Simulation summary

formula  case  functional  remark  result
amorphous In-Zn oxide (In:Zn = 5:1)  In atom (bonded to 5 O at 2.05 to 2.38 Å), defect-free, quenched sample 7  DFT-r2SCAN  such values missed their lab check, which had only other elements; a learned potential made the glass  ¹¹⁵In NQCC (C_Q) -207 MHz; electric-field-gradient (EFG) asymmetry η 0.78
amorphous In-Ga oxide (In:Ga = 3:1)  In atom (bonded to 6 O at 2.07 to 2.36 Å), defect-free, quenched sample 8  DFT-r2SCAN  such values missed their lab check, which had only other elements; a learned potential made the glass  ¹¹⁵In NQCC (C_Q) 249 MHz; electric-field-gradient (EFG) asymmetry η 0.43
amorphous In-Ga-Zn oxide (In:Ga:Zn = 2:3:1)  In atom (bonded to 6 O; 2.96 Å from the defect) at an O vacancy (charge +2; the missing O was bonded to 1 In and 2 Ga; nearest metals Ga at 1.9 Å, Ga at 2.3 Å, In at 2.5 Å, In at 3.0 Å and Ga at 3.2 Å)  HSE06 on r2SCAN geometries  such values missed their lab check, which had only other elements; a learned potential made the glass  ¹¹⁵In NQCC (C_Q) -198 MHz
a-In–Ga–Zn–O with cation ratio In:Ga:Zn = 10:1:1  In atom (bonded to 5 O at 2.06 to 2.31 Å), quenched, defect-free, sample ID 7  HSE06 on r2SCAN geometries  such values missed their lab check, which had only other elements; a learned potential made the glass; the sign means little, as η is near 1  ¹¹⁵In NQCC (C_Q) 140 MHz
amorphous In-Ga-Zn oxide (In:Ga:Zn = 3:1:1)  In atom (bonded to 6 O; to 5 O without the defect; 3.12 Å from the defect) at an O vacancy holding two H (charge +2; as one H on metal and a hydroxyl; the missing O was bonded to 4 In; nearest metals In at 2.1 Å, In at 2.5 Å, In at 2.6 Å, In at 3.1 Å and In at 3.7 Å)  DFT-r2SCAN  such values missed their lab check, which had only other elements; a learned potential made the glass  ¹¹⁵In NQCC (C_Q) -271 MHz; electric-field-gradient (EFG) asymmetry η 0.56
amorphous In-Zn-O with In:Zn = 2:1  In atom (bonded to 6 O at 2.09 to 2.36 Å), quenched, defect-free, sample ID 8  HSE06 on r2SCAN geometries  such values missed their lab check, which had only other elements; a learned potential made the glass  ¹¹⁵In NQCC (C_Q) -133 MHz
amorphous In-Zn-O with In:Zn = 1:2  In atom (bonded to 5 O and 1 H; to 5 O without the defect; 2.24 Å from the defect) at interstitial H (charge -1; as H on metal; nearest metals In at 1.9 Å, Zn at 2.0 Å, In at 2.2 Å, In at 3.2 Å and In at 3.2 Å)  LAK on r2SCAN geometries  such values missed their lab check, which had only other elements; a learned potential made the glass; usually not the lowest form at this charge  ¹¹⁵In NQCC (C_Q) -230 MHz
amorphous InGaZnO4 (cooled at 3 K/ps)  In atom (bonded to 5 O at 2.02 to 2.20 Å), defect-free, quenched sample 6  HSE06 on r2SCAN geometries  such values missed their lab check, which had only other elements; a learned potential made the glass; the sign means little, as η is near 1  ¹¹⁵In NQCC (C_Q) 90 MHz
amorphous In-Ga-Zn oxide (In:Ga:Zn = 3:2:1)  In atom (bonded to 4 O; 3.92 Å from the defect) at an O vacancy (charge +2; the missing O was bonded to 1 In, 2 Ga and 1 Zn; nearest metals Zn at 2.4 Å, Ga at 2.5 Å, In at 2.8 Å, Ga at 2.9 Å and Ga at 3.5 Å)  DFT-r2SCAN  such values missed their lab check, which had only other elements; a learned potential made the glass; the sign means little, as η is near 1  ¹¹⁵In NQCC (C_Q) 274 MHz; electric-field-gradient (EFG) asymmetry η 0.96
amorphous In-Ga-O with In:Ga = 1:2  In atom (bonded to 5 O; 3.06 Å from the defect) at interstitial H (charge -1; as H on metal; nearest metals Ga at 1.6 Å, Ga at 2.0 Å, Ga at 2.9 Å, Ga at 3.0 Å and In at 3.1 Å)  LAK on r2SCAN geometries  such values missed their lab check, which had only other elements; a learned potential made the glass; usually not the lowest form at this charge  ¹¹⁵In NQCC (C_Q) -147 MHz
a-In–Ga–Zn–O with cation ratio In:Ga:Zn = 2:1:3  In atom (bonded to 6 O; 3.91 Å from the defect) at an O vacancy holding one H (charge +1; as H on metal; the missing O was bonded to 2 In, 1 Ga and 1 Zn; nearest metals Ga at 1.7 Å, In at 2.2 Å, In at 2.5 Å, Zn at 2.5 Å and Ga at 3.2 Å)  LAK on r2SCAN geometries  such values missed their lab check, which had only other elements; a learned potential made the glass; the sign means little, as η is near 1  ¹¹⁵In NQCC (C_Q) -154 MHz
amorphous In-Ga-O with In:Ga = 2:1  In atom (with a share of the trapped electrons; neighbours O at 2.05, 2.20, 2.28 and 2.52 Å; nearest metal In at 2.97 Å; 1.61 Å from the defect) at an O vacancy with one H 4.1 Å away (charge -1; as H on metal; the missing O was bonded to 1 In and 2 Ga; the metals nearest to the vacant site are In at 1.6 Å, In at 1.6 Å, In at 2.9 Å, In at 3.2 Å and Ga at 3.5 Å)  HSE06 on r2SCAN geometries  such values missed their lab check, which had only other elements; a learned potential made the glass; metals trap two of the electrons, and in HSE06 such forms are almost never as stable as charge +1  ¹¹⁵In NQCC (C_Q) -438 MHz; electric-field-gradient (EFG) asymmetry η 0.50